| formula | case | method | result |
|---|---|---|---|
| first intermediate on the reaction profile for Si-O bond breaking in water with H₃PO₄ as the etchant (SiO₂ represented by the SiF₃-OSi(OH)₂F cluster) | 3 further explicit waters, etchant at 1 mol/L, associative path; at this point: adduct | ωB97M-V/SMD//B3LYP-D4 | Si–O(leaving group) Wiberg bond index 0.68; IAO partial charge of the central Si 2.04 e; IAO partial charge of the leaving oxygen atom -1.03 e |
| fourth transition state in the aqueous cleavage of the Si-O bond of Si(OH)3-OSi(OH)3 (a cluster model of SiO2) by water (helped by NH4⁺) | 3 further explicit waters, etchant at 1 mol/L, associative path; at this point: Si-O breaks | ωB97M-V/SMD//B3LYP-D4 | Si–O(leaving group) Wiberg bond index 0.23; IAO partial charge of the central Si 1.90 e; IAO partial charge of the leaving oxygen atom -0.86 e |
| second transition state in the aqueous cleavage of the Si-O bond of Si(OH)2-O in the ring Si(OH)2O(Si(OH)2O) (a cluster model of strained SiO2) by OH⁻ | 3 further explicit waters, etchant at 1 mol/L, associative path; at this point: Si-O breaks | ωB97M-V/SMD//B3LYP-D4 | Si–O(leaving group) Wiberg bond index 0.28; IAO partial charge of the central Si 1.89 e; IAO partial charge of the leaving oxygen atom -1.07 e |
| intermediate in the aqueous cleavage of the Si-O bond of SiF-O at a corner of the cage Si4O6, whose other corners bear H (a cluster model of SiO2) by OH⁻ | 3 further explicit waters, etchant at 1 mol/L, associative path; at this point: adduct | ωB97M-V/SMD//B3LYP-D4 | Si–O(leaving group) Wiberg bond index 0.61; IAO partial charge of the central Si 1.90 e; IAO partial charge of the leaving oxygen atom -1.01 e |
| the third transition state in the aqueous cleavage of the Si-O bond of Si(OH)2F-OSi(OH)3 (a cluster model of SiO2) by H2F3⁻ | 3 further explicit waters, etchant at 1 mol/L, associative path; at this point: Si-O breaks | ωB97M-V/SMD//B3LYP-D4 | Si–O(leaving group) Wiberg bond index 0.24; IAO partial charge of the central Si 2.00 e; IAO partial charge of the leaving oxygen atom -0.88 e |
| first transition state in the aqueous cleavage of the Si-O bond of Si(OH)3-OPO(OH)2 (a cluster model of phosphosilicate glass) by water (helped by H3PO4) | 3 further explicit waters, etchant at 1 mol/L, associative path; at this point: Si-O forms | ωB97M-V/SMD//B3LYP-D4 | Si–O(leaving group) Wiberg bond index 0.61; IAO partial charge of the central Si 1.91 e; IAO partial charge of the leaving oxygen atom -0.97 e; Wiberg bond index of the forming Si–O bond 0.24 |
| second transition state in the aqueous cleavage of the Si-O bond of Si(OH)3-OSi(OH)3 (a cluster model of SiO2) by F⁻ with NH4⁺ | 3 further explicit waters, etchant at 1 mol/L, its parts already together, associative path; at this point: Si-O breaks | ωB97M-V/SMD//B3LYP-D4 | Si–O(leaving group) Wiberg bond index 0.20; IAO partial charge of the central Si 1.94 e; IAO partial charge of the leaving oxygen atom -1.06 e |
| the first transition state in the aqueous cleavage of the Si-O bond of Si(OH)2F-OSi(OH)3 (a cluster model of SiO2) by OH⁻ with N(CH3)4⁺ | 3 further explicit waters, etchant at 1 mol/L, its parts already together, associative path; at this point: Si-O forms and H transfer | ωB97M-V/SMD//B3LYP-D4 | Si–O(leaving group) Wiberg bond index 0.67; IAO partial charge of the central Si 1.91 e; IAO partial charge of the leaving oxygen atom -1.03 e; Wiberg bond index of the forming Si–O bond 0.41 |
| first transition state in the aqueous cleavage of the Si-O bond of SiF3-OSi(OH)F2 (a cluster model of SiO2) by acid hydrolysis with H3O⁺ | 3 further explicit waters, etchant at 1 mol/L, associative path; at this point: Si-O forms | ωB97M-V/SMD//B3LYP-D4 | Si–O(leaving group) Wiberg bond index 0.71; IAO partial charge of the central Si 2.10 e; IAO partial charge of the leaving oxygen atom -1.02 e; Wiberg bond index of the forming Si–O bond 0.22 |
| the third transition state in the aqueous cleavage of the Si-O bond of Si(OSiH3)F2-OSiH3 (a cluster model of SiO2) by water (helped by HF) | 3 further explicit waters, etchant at 1 mol/L, associative path; at this point: H transfer | ωB97M-V/SMD//B3LYP-D4 | Si–O(leaving group) Wiberg bond index 0.69; IAO partial charge of the central Si 1.97 e; IAO partial charge of the leaving oxygen atom -1.01 e |
| first transition state in the aqueous cleavage of the Si-O bond of SiH2(OSiH3)-OSiH3 (a cluster model of hydrogen silsesquioxane) by H3PO4 | 3 further explicit waters, etchant at 1 mol/L, associative path; at this point: Si-O forms | ωB97M-V/SMD//B3LYP-D4 | Si–O(leaving group) Wiberg bond index 0.67; IAO partial charge of the central Si 1.34 e; IAO partial charge of the leaving oxygen atom -1.00 e; Wiberg bond index of the forming Si–O bond 0.25 |
| first activated complex in the rupture of the Si-O bond of the SiO₂ model cluster Si(OH)F₂-OSi(OH)₃ by the F⁻ anion in aqueous medium | 3 further explicit waters, etchant at 1 mol/L, associative path; at this point: Si-F forms | ωB97M-V/SMD//B3LYP-D4 | Si–O(leaving group) Wiberg bond index 0.73; IAO partial charge of the central Si 2.02 e; IAO partial charge of the leaving oxygen atom -1.03 e; Wiberg bond index of the forming Si–F bond 0.20 |
| third transition state in the aqueous cleavage of the Si-O bond of Si(OSiH3)(OH)2-OSiH3 (a cluster model of SiO2) by water (helped by NH4⁺) | 3 further explicit waters, etchant at 1 mol/L, associative path; at this point: H transfer | ωB97M-V/SMD//B3LYP-D4 | Si–O(leaving group) Wiberg bond index 0.42; IAO partial charge of the central Si 1.86 e; IAO partial charge of the leaving oxygen atom -0.91 e |
| the first intermediate in the aqueous cleavage of the Si-O bond of Si(OH)3-OAs(OH)2 (a cluster model of arsenic-doped oxide) by HF2⁻ | 3 further explicit waters, etchant at 1 mol/L, associative path; at this point: adduct | ωB97M-V/SMD//B3LYP-D4 | Si–O(leaving group) Wiberg bond index 0.68; IAO partial charge of the central Si 1.88 e; IAO partial charge of the leaving oxygen atom -0.97 e; Si–F Wiberg index for the newly created bond 0.44 |
| the intermediate in the aqueous cleavage of the Si-O bond of Si(CH=CH2)(OH)2-OSiH3 (a cluster model of a low-k film or a silane's monolayer) by F⁻ | 3 further explicit waters, etchant at 1 mol/L, associative path; at this point: adduct | ωB97M-V/SMD//B3LYP-D4 | Si–O(leaving group) Wiberg bond index 0.50; IAO partial charge of the central Si 1.80 e; IAO partial charge of the leaving oxygen atom -1.02 e; Si–F Wiberg index for the newly created bond 0.46 |
| first transition state in the aqueous cleavage of the Si-O bond of Si(OPO(OH)2)(OSiH3)2-OSiH3 (a cluster model of SiO2) by HF with H3O⁺ | 3 further explicit waters, etchant at 1 mol/L, its parts already together, associative path; at this point: Si-F forms and H transfer | ωB97M-V/SMD//B3LYP-D4 | Si–O(leaving group) Wiberg bond index 0.62; IAO partial charge of the central Si 1.92 e; IAO partial charge of the leaving oxygen atom -0.99 e; Wiberg bond index of the forming Si–F bond 0.18 |
| IM2 (aqueous Si–O cleavage by H₂PO₄⁻, Si(OSiH₃)F₂-OSiH₃ cluster model of SiO₂) | 3 further explicit waters, etchant at 1 mol/L, associative path; at this point: adduct | ωB97M-V/SMD//B3LYP-D4 | Si–O(leaving group) Wiberg bond index 0.58; IAO partial charge of the central Si 1.89 e; IAO partial charge of the leaving oxygen atom -1.02 e |
| the second transition state in the aqueous cleavage of the Si-O bond of SiF3-OSiH3 (a cluster model of SiO2) by water (helped by NH3) | 3 further explicit waters, etchant at 1 mol/L, associative path; at this point: 2 H transfers | ωB97M-V/SMD//B3LYP-D4 | Si–O(leaving group) Wiberg bond index 0.69; IAO partial charge of the central Si 2.02 e; IAO partial charge of the leaving oxygen atom -1.03 e |
| fourth transition state in the aqueous cleavage of the Si-O bond of Si(OSiH3)(OH)2-OSiH3 (a cluster model of SiO2) by HF with H3O⁺ | 3 further explicit waters, etchant at 1 mol/L, its parts already together, associative path; at this point: Si-O breaks | ωB97M-V/SMD//B3LYP-D4 | Si–O(leaving group) Wiberg bond index 0.23; IAO partial charge of the central Si 1.95 e; IAO partial charge of the leaving oxygen atom -0.86 e |
| third intermediate in the aqueous cleavage of the Si-O bond of Si(OSi(OH)3)2F-OSi(OH)3 (a cluster model of SiO2) by water (helped by H3PO4) | 3 further explicit waters, etchant at 1 mol/L, associative path; at this point: adduct | ωB97M-V/SMD//B3LYP-D4 | Si–O(leaving group) Wiberg bond index 0.33; IAO partial charge of the central Si 1.95 e; IAO partial charge of the leaving oxygen atom -0.86 e |
| the transition state in the aqueous cleavage of the Si-O bond of Si(CH3)3-OSi(OH)3 (a cluster model of a silylated oxide or low-k film) by water (helped by H3PO4) | 3 further explicit waters, etchant at 1 mol/L, direct path with no adduct; at this point: Si-O forms, Si-O breaks and 2 H transfers | ωB97M-V/SMD//B3LYP-D4 | Si–O(leaving group) Wiberg bond index 0.18; IAO partial charge of the central Si 1.51 e; IAO partial charge of the leaving oxygen atom -0.89 e; Wiberg bond index of the forming Si–O bond 0.43 |
| first intermediate in the aqueous cleavage of the Si-O bond of Si(OH)F2-OSi(OH)3 (a cluster model of SiO2) by water (helped by H3PO4) | 3 further explicit waters, etchant at 1 mol/L, associative path; at this point: adduct | ωB97M-V/SMD//B3LYP-D4 | Si–O(leaving group) Wiberg bond index 0.69; IAO partial charge of the central Si 2.00 e; IAO partial charge of the leaving oxygen atom -1.02 e |
| third transition state in the aqueous cleavage of the Si-O bond of SiF2-O in the ring SiF2O(SiH2O)2 (a cluster model of strained SiO2) by HF with H3O⁺ | 3 further explicit waters, etchant at 1 mol/L, its parts already together, associative path; at this point: Si-O breaks | ωB97M-V/SMD//B3LYP-D4 | Si–O(leaving group) Wiberg bond index 0.27; IAO partial charge of the central Si 2.06 e; IAO partial charge of the leaving oxygen atom -0.86 e |
| the first transition state in the aqueous cleavage of the Si-O bond of SiH3-OH by HF | 3 further explicit waters, etchant at 1 mol/L, associative path; at this point: Si-F forms and 2 H transfers | ωB97M-V/SMD//B3LYP-D4 | Si–O(leaving group) Wiberg bond index 0.54; IAO partial charge of the central Si 1.04 e; IAO partial charge of the leaving oxygen atom -0.93 e; Wiberg bond index of the forming Si–F bond 0.33 |